DFT results

[r2SCAN] InAs (F-43m), cleavage on the (111) plane, cut between atomic planes 2.65 Å apart, with In outermost on one side and As on the other (remark: on a k-mesh that may miss the band edges): calculated band gap (at a rigid opening of 0.15 Å) = 0.00 eV, calculated band gap (at a rigid opening of 0.3 Å) = 0.00 eV, calculated band gap (at a rigid opening of 0.45 Å) = 0.00 eV, calculated band gap (at a rigid opening of 0.6 Å) = 0.00 eV, calculated band gap (at a rigid opening of 0.8 Å) = 0.00 eV, calculated band gap (at a rigid opening of 1.05 Å) = 0.00 eV
[ωB97M-V/SMD//B3LYP-D4] F⁻ attack on a WO₂(OH)-OWO₂OH cluster representing WO₃ with W–O bond rupture in aqueous medium, pathway with the entering group first bound to the metal, at 1 M etchant with 4 more explicit waters (remark: this method missed its lab check; includes the metal's uptake of water; the metal may hold too few waters; forms with a further bridge, which can be much lower, were left out): electronic energy of the product complex relative to the separated reactants = -149.4 kJ/mol
[r2SCAN] a-In–Ga–Zn–O with cation ratio In:Ga:Zn = 1:1:4, O atom (bonded to 1 In, 1 Ga and 1 Zn; 2.84 Å from the defect) at interstitial H (charge -1; as H on metal; nearest metals Zn at 1.6 Å, Zn at 1.7 Å, Ga at 3.0 Å, Ga at 3.1 Å and Zn at 3.6 Å) (remark: such values missed their lab check; a learned potential made the glass; usually not the lowest form at this charge): quadrupole coupling C_Q of ¹⁷O = 4.31 MHz, field-gradient asymmetry η = 0.46
[r2SCAN] rhombohedral InGaZnO₄ (R3m) with Mn substituting for 11.1% of the Ga (1.4×10²¹ dopants per cm³), crystal with separate Ga and Zn layers, neutral dopants in a periodic supercell, undoped r2SCAN lattice parameters, without SOC (remark: not checked against measurements; one dopant per cell can't show mixed charge states): number of free carriers per dopant in the host's bands = 0.00
[HSE06] tin substituting for gallium near the interface of amorphous Al₂O₃ on amorphous InGaZnO₄, distance to interface 2 = 0.4 Å, in a-InGaZnO₄, O coordination number 5 (remark: one site in one model): net spin moment (charge state +1) = 0.00 μB, length of the Sn atom's shortest bond, to O (charge state +1) = 1.974 Å, intrinsic atomic orbital (IAO) charge of the Sn atom (charge state +1) = 1.76 e
[ωB97X-D3(BJ)] metathesis reaction ScBr₃ + GeH₄ → ScHBr₂ + GeH₃Br in the gas phase: Sc-Br distance (reacting bond in the first reactant) = 2.41 Å, Sc-Br Mayer bond order (reacting bond in the first reactant) = 1.12, Hirshfeld charge on the Sc in the first reactant = 0.59 e, Ge-H distance (reacting bond in the second reactant) = 1.53 Å, Ge-H Mayer bond order (reacting bond in the second reactant) = 0.96, Hirshfeld charge on the Ge in the second reactant = 0.24 e
[DD-PBE0 on HSE06 geometries] alpha-Al2O3 (R-3c), Cl on O's site next to Si on Al's site, charge -1, spin 1/2, about C1 symmetry, nucleus: Al with 5 O at 1.80 to 1.99 Å and 1 Cl at 2.13 Å, 4.49 Å from the atom with the most spin: quadrupole coupling eQVzz/h of ²⁷Al = -4.90 MHz, net spin on the atom (in its Voronoi cell) = 0.009 electrons
[PBEsol] bare molybdenum (110) substrate, band of the antisymmetric Mo-O stretch of O bonded to three Mo (the higher in wavenumber of 2 such; one mode per cell) at the reacting site after the step OMe* → O* + CH3* (earlier: OMe is adsorbed alone), slab model with a cell area of 1.1 nm² (remark: the product may have lower forms): mean length of the stretching bonds = 2.038 Å